According to transition-state theory on ωB97M(2)//PBE0-D3(BJ), the gas-phase reaction SiEt4 → SiHEt3 + C2H4 (remark: not checked against measurements) has a log10(k∞/s⁻¹) at 200 °C of -27.1, a log10(k∞/s⁻¹) at 300 °C of -20.0 and a log10(k∞/s⁻¹) at 400 °C of -14.9.